Calculated properties

According to DFT (r2SCAN), La5Ir2Pt intermetallic in Cmcm has an avg. Bader charge (La) of 1.22 e, an avg. Bader charge (Ir) of -2.10 e and an avg. Bader charge (Pt) of -1.93 e. According to DFT (r2SCAN), the nickel aluminum silicide Ni6AlSi in P4/mmm has an avg. Bader charge (Ni) of -0.42 e, an avg. Bader charge (Al) of 2.05 e and an avg. Bader charge (Si) of 0.46 e. According to DFT (r2SCAN), BaIn2Sn2 in I4/mmm has an avg. Bader charge (Ba) of 1.32 e, an avg. Bader charge (In) of -0.15 e and an avg. Bader charge (Sn) of -0.50 e. According to r2SCAN+rVV10, Ac1 Br1 Te1 in Pnma has an avg. Bader charge (Ac) of 2.02 e, an avg. Bader charge (Te) of -1.24 e and an avg. Bader charge (Br) of -0.78 e. At the r2SCAN+rVV10 level, the rubidium scandium selenide RbScSe4 in P4/nbm shows an avg. Bader charge (Rb) of 0.80 e, an avg. Bader charge (Sc) of 1.77 e and an avg. Bader charge (Se) of -0.64 e. According to DFT (r2SCAN), Ca2Au7Al3 intermetallic in P2/m has an avg. Bader charge (Ca) of 1.48 e, an avg. Bader charge (Au) of -1.10 e and an avg. Bader charge (Al) of 1.59 e. According to DFT (r2SCAN), the manganese sulfide Mn5S6 in P-31c has an avg. Bader charge (Mn) of 1.30 e and an avg. Bader charge (S) of -1.08 e. At the DFT (r2SCAN) level, Zr2TcPd intermetallic in Fm-3m shows an avg. Bader charge (Zr) of 1.46 e, an avg. Bader charge (Tc) of -1.53 e and an avg. Bader charge (Pd) of -1.40 e. According to DFT (r2SCAN), ScZrFeNi in F-43m has an avg. Bader charge (Sc) of 1.46 e, an avg. Bader charge (Zr) of 1.28 e, an avg. Bader charge (Fe) of -1.30 e and an avg. Bader charge (Ni) of -1.44 e. According to DFT (r2SCAN), K3Al4(PO4)2F9 in P21/m has an avg. Bader charge (K) of 0.91 e, an avg. Bader charge (Al) of 2.64 e, an avg. Bader charge (P) of 3.91 e, an avg. Bader charge (O) of -1.63 e and an avg. Bader charge (F) of -0.90 e. According to DFT (r2SCAN), the niobium tungsten molybdenum boride NbW2MoB4 in Amm2 has an avg. Bader charge (Nb) of 1.26 e, an avg. Bader charge (W) of 0.71 e, an avg. Bader charge (Mo) of 0.72 e and an avg. Bader charge (B) of -0.85 e. According to r2SCAN+U, Mn5(HAsO4)2(AsO4)2·4H2O in C2/c has an avg. Bader charge (Mn) of 1.60 e, an avg. Bader charge (H) of 0.64 e, an avg. Bader charge (As) of 2.83 e and an avg. Bader charge (O) of -1.29 e. At the r2SCAN+rVV10 level, C14H18Br2N2Pd in P-1 shows an avg. Bader charge (N) of -1.27 e, an avg. Bader charge (H) of 0.06 e, an avg. Bader charge (Pd) of 0.65 e, an avg. Bader charge (C) of 0.13 e and an avg. Bader charge (Br) of -0.51 e. At the DFT (r2SCAN) level, BaAg3In2 intermetallic in Cmcm shows an avg. Bader charge (Ba) of 1.31 e, an avg. Bader charge (Ag) of -0.49 e and an avg. Bader charge (In) of 0.08 e. At the DFT (r2SCAN) level, Ba2PdGa2 intermetallic in C2/m shows an avg. Bader charge (Ba) of 1.12 e, an avg. Bader charge (Pd) of -1.08 e and an avg. Bader charge (Ga) of -0.58 e. According to DFT (r2SCAN), the yttrium copper magnesium oxide YCuMg30O32 in P4/mmm has an avg. Bader charge (Y) of 2.12 e, an avg. Bader charge (Cu) of 0.63 e, an avg. Bader charge (Mg) of 1.74 e and an avg. Bader charge (O) of -1.72 e. At the DFT (r2SCAN) level, NiPtAu2Sn6 intermetallic in P21/c shows an avg. Bader charge (Ni) of -0.48 e, an avg. Bader charge (Pt) of -1.12 e, an avg. Bader charge (Au) of -0.85 e and an avg. Bader charge (Sn) of 0.55 e. At the r2SCAN+rVV10 level, the strontium indium selenide SrIn4Se7 in Pmn21 shows an avg. Bader charge (Sr) of 1.60 e, an avg. Bader charge (In) of 1.11 e and an avg. Bader charge (Se) of -0.86 e. At the DFT (r2SCAN) level, ScFeOs in Imma shows an avg. Bader charge (Sc) of 1.56 e, an avg. Bader charge (Fe) of -0.11 e and an avg. Bader charge (Os) of -1.45 e. At the DFT (r2SCAN) level, MgZr2Pd2Zn2 intermetallic in C2/m shows an avg. Bader charge (Mg) of 1.53 e, an avg. Bader charge (Zr) of 1.49 e, an avg. Bader charge (Pd) of -1.80 e and an avg. Bader charge (Zn) of -0.45 e. According to r2SCAN+U+rVV10, RbBa2Cr2Cl11 in I4/mmm has an avg. Bader charge (Rb) of 0.91 e, an avg. Bader charge (Ba) of 1.64 e, an avg. Bader charge (Cr) of 1.66 e and an avg. Bader charge (Cl) of -0.68 e. According to DFT (r2SCAN), MgPd3Al2 intermetallic in P4/mmm has an avg. Bader charge (Mg) of 1.58 e, an avg. Bader charge (Pd) of -1.77 e and an avg. Bader charge (Al) of 1.86 e. According to DFT (r2SCAN), the thallium tungsten oxide Tl6WO12 in R-3 has an avg. Bader charge (Tl) of 1.67 e, an avg. Bader charge (W) of 3.15 e and an avg. Bader charge (O) of -1.10 e. At the DFT (r2SCAN) level, HgB12H12 in C2/c shows an avg. Bader charge (Hg) of 0.87 e, an avg. Bader charge (B) of 0.51 e and an avg. Bader charge (H) of -0.58 e. At the DFT (r2SCAN) level, SrIr2CuGa4 intermetallic in R-3m shows an avg. Bader charge (Sr) of 1.37 e, an avg. Bader charge (Ir) of -1.37 e, an avg. Bader charge (Cu) of 0.14 e and an avg. Bader charge (Ga) of 0.30 e. According to r2SCAN+U, the barium neodymium copper oxide Ba4Nd2Cu2O9 in P-4n2 has an avg. Bader charge (Ba) of 1.51 e, an avg. Bader charge (Nd) of 2.13 e, an avg. Bader charge (Cu) of 1.03 e and an avg. Bader charge (O) of -1.37 e. At the DFT (r2SCAN) level, CsKSnO3 in Cmcm shows an avg. Bader charge (Cs) of 0.84 e, an avg. Bader charge (K) of 0.84 e, an avg. Bader charge (Sn) of 2.38 e and an avg. Bader charge (O) of -1.35 e. At the r2SCAN+rVV10 level, K2SrHfTe4 in P2/m shows an avg. Bader charge (K) of 0.79 e, an avg. Bader charge (Sr) of 1.44 e, an avg. Bader charge (Hf) of 1.92 e and an avg. Bader charge (Te) of -1.24 e. At the DFT (r2SCAN) level, the tantalum vanadium gallium carbide Ta3VGa2C2 in P3m1 shows an avg. Bader charge (Ta) of 1.32 e, an avg. Bader charge (V) of 1.25 e, an avg. Bader charge (Ga) of -0.66 e and an avg. Bader charge (C) of -1.95 e. According to DFT (r2SCAN), TiFeGe in Pnma has an avg. Bader charge (Ti) of 1.35 e, an avg. Bader charge (Fe) of -0.06 e and an avg. Bader charge (Ge) of -1.28 e. According to r2SCAN+rVV10, the cesium sodium yttrium chloride CsNaYCl5 in C2/c has an avg. Bader charge (Cs) of 0.88 e, an avg. Bader charge (Na) of 0.89 e, an avg. Bader charge (Y) of 2.19 e and an avg. Bader charge (Cl) of -0.79 e. At the DFT (r2SCAN) level, C1 Cr2 Ge2 Zr2 in C2/m shows an avg. Bader charge (Zr) of 1.65 e, an avg. Bader charge (Cr) of 0.54 e, an avg. Bader charge (Ge) of -1.24 e and an avg. Bader charge (C) of -1.91 e.